First-principles data

At the transition-state theory on rev-vdW-DF2//r²SCAN+rVV10 (no better than guessing on published processes) level, the initial uptake of tricarbonyl(trimethylenemethane)ruthenium after the inhibitor ethanol (100 Pa; a full layer wherever it stays) on bare Co(0001) versus amorphous SiO2 with 4.1 OH per nm² (precursor at 10 Pa) (remark: this method missed its lab check on sticking probabilities; first steps on ideal surfaces, not a film's selectivity; one patch of a glass that a learned potential made; the reference surface relaxed to a lower form; the slab has a lower form; this approach missed its lab check on selectivity; uptake on Co(0001) is rough) shows a log10 of the relative uptake rate on Co(0001) versus SiO2 at 150 °C of -10.7.